Simulation summary

[r²SCAN] CsPSn (P63mc, no. 186): G-modulus = 18 GPa, modulus of elasticity = 46 GPa
[r2SCAN+U] CrLaO4 (I41/a, no. 88): G-modulus = 45 GPa, modulus of elasticity = 120 GPa